{"formula": "gold (Au)", "sg": "Fm-3m", "case": "tensile axis ∥ [111], all other σ_ij = 0", "xc": "r2SCAN", "remark": "not checked against measurements; approximate; only a few wavevectors were tested", "critical true stress σ_c (elastic instability occurs first) [GPa]": 3.17, "tensile ε_eng at instability onset [%]": 4.5}
{"formula": "strontium fluoride (SrF2)", "sg": "Fm-3m", "case": "fluorite structure, uniaxial tension along [110], all other stress components relaxed", "xc": "r2SCAN", "remark": "not checked against measurements; approximate; only a few wavevectors were tested", "ideal strength (true stress, limited by phonon instability) [GPa]": 9.58, "tensile ε_eng at instability onset [%]": 14.1}
{"formula": "zirconia (ZrO2)", "sg": "P42/nmc", "case": "tetragonal phase, tensile loading in the [100] direction, all other stress components relaxed", "xc": "r2SCAN", "remark": "not checked against measurements; approximate; only a few wavevectors were tested", "ideal strength (true stress, limited by phonon instability) [GPa]": 4.73, "tensile ε_eng at instability onset [%]": 2.1}
{"formula": "C", "sg": "P63/mmc", "case": "graphitic structure, in shear on (10-10) along [-12-10], other stresses relaxed", "xc": "r2SCAN+rVV10", "remark": "not checked against measurements; approximate; only a few wavevectors were tested", "critical true stress σ_c (elastic instability occurs first) [GPa]": 4.50, "engineering shear strain γ at first instability [%]": 0.98}
{"formula": "VAl3", "sg": "I4/mmm", "case": "D022 structure, in tension along [001], other stresses relaxed", "xc": "r2SCAN", "remark": "not checked against measurements; run without spin, though a magnetic state lies lower at the highest stress; approximate; only a few wavevectors were tested", "critical true stress σ_c (elastic instability occurs first) [GPa]": 29.9, "tensile ε_eng at instability onset [%]": 17.3}